Computed values

- SrHfZnCd3Sb4 [No. 6]: LAK (remark: doubtful: it includes the strain energy of another functional's geometry) energy relative to the composition-weighted average of SrHfZn4Sb4 and SrHfCd4Sb4 in their P2/m forms -4.717 meV per atom
- Na4SeSO8 [No. 22]: r²SCAN ε(0) 5.7